Substitutional lanthanum on the boron site in zinc-blende boron monophosphide [F-43m] was studied in HSE (remark: not converged with the cell's size), where its 0–0 transition energy for electron capture starting from charge state +1 equals 1.41 eV.
Within r2SCAN+rVV10, the etch step (*N)2(*NH)SiF + HF(g) → (*N)2SiF2···*NH2 (HF adding across the Si-N back bond (to *NH), with a neighbouring group of the surface as the proton's relay) on β-Si3N4(0001) slab capped with 6.0 OH/nm² and 6.0 NH/nm² (1.50 nm² cell) (remark: one edge is a state of the slab's back; the surface is metastable, as it has a lower form) is found to have a calculated initial thin-slab band gap including surface states of 4.62 eV and a calculated post-reaction thin-slab bandgap (products adsorbed, surface states included) of 4.59 eV.
Within rev-vdW-DF2//r2SCAN+rVV10, the reaction Cr(hfac)3* + 3 H* (on O) → Cr vacancy holding 3 H + Cr(hfac)3(g) at a top Cr atom (originally bonded to 5 O) on clean Cr2O3(01-12) (1.32 nm² cell) (remark: not checked against measurements; a state may be metastable; crowded by its periodic images) is found to have an E_des of the etch product of 3.38 eV.
Within r²SCAN, the Σ57 (445)[1-10] symmetric tilt grain boundary in CsCl-type IrAl (remark: not checked against measurements) is found to have a σGB (grain boundary energy) of 1.676 J/m² and a volume expansion per unit grain boundary area of 0.50 angstrom.
Within r2SCAN on HSE06 geometries, substitutional platinum on the gallium site in monoclinic indium gallium zinc oxide (InGaZnO4) [P2/m] (Ga and Zn ordered in rows, charge 0, spin 1/2, about Cs symmetry, nucleus: O with 1 Ga at 1.83 Å, 1 Zn at 2.01 Å and 1 Pt at 2.02 Å, 2.02 Å from the atom with the most spin, mean of 2 alike) is found to have a ¹⁷O quadrupole coupling constant of 5.90 MHz and a ∫(ρ↑ − ρ↓) dV over the atom's Voronoi cell of 0.046 electrons.
Ge on Si's site next to interstitial O in alpha-quartz SiO2 [P3221] (charge -2, C1 symmetry) was studied in RPBE at r2SCAN's lattice, where its oxygen–silicon bond distance in the defect center equals 1.678 angstrom.
the fcc Ir(111) / L12 Al3Sc(111) junction (listed from the bottom up, matched at 13:3 surface cells, strained by up to 1.1%, each crystal's close-packed rows turned from the last one's by 16°) was studied in r²SCAN (remark: an idealized interface), where its σ_Bader(Ir, bottom) equals -12.3 e/nm² and its areal net Bader charge of the upper Al3Sc equals 12.3 e/nm².
A complex of an interstitial hydrogen atom and interstitial nitrogen in wurtzite gallium mononitride [P63mc] (charge +1, spin 1/2, about C1 symmetry, nucleus: Ga with 4 N at 1.89 to 1.97 Å, 2.74 Å from the atom with the most spin) was studied in PBEsol on HSE06 geometries (remark: the isotropic part lacks core polarization), where its ⁶⁹Ga isotropic hyperfine coupling equals 83.2 MHz and its b(⁶⁹Ga) (axial hf term, A∥ = a + 2b) equals 17.0 MHz.